DFT results

Within r2SCAN+rVV10, KTl2NbO4 (Pmn21) is found to have an energy of exfoliation of 13.4 meV/Å², an energy per atom required to isolate a layer from the bulk of 38 meV atom⁻¹, an exfoliation energy E_exf referenced to a more stable stacking sequence of 18.3 meV/Å² and a depth of the monolayer valence band maximum below the vacuum level of 5.44 eV.
Pd2CoTe6 (P-31m, No. 162) was studied in r2SCAN+rVV10, where its energy of exfoliation equals 38.8 meV/Å², its energy per atom required to isolate a layer from the bulk equals 177 meV atom⁻¹, its density of states D(EF) of the free-standing layer equals 0.21 per eV per atom, its monolayer work function equals 5.00 eV and its layer height h from lowest to highest nucleus equals 2.89 Å.
Within r2SCAN+rVV10, PbTe (I4/mmm, No. 139) is found to have an energy of exfoliation of 15.0 meV/Å², an energy per atom required to isolate a layer from the bulk of 80 meV atom⁻¹, an exfoliation energy E_exf referenced to a more stable stacking sequence of 29.5 meV/Å² and a depth of the monolayer valence band maximum below the vacuum level of 4.67 eV.
Within r2SCAN+rVV10, In2Zn3S6 (P3m1, No. 156) is found to have an energy of exfoliation of 58.9 meV/Å², an energy per atom required to isolate a layer from the bulk of 69 meV atom⁻¹, an exfoliation energy E_exf referenced to a more stable stacking sequence of 62.0 meV/Å², a density of states D(EF) of the free-standing layer of 0.33 per eV per atom and a vacuum level shift ΔE_vac across the layer of 3.91 eV.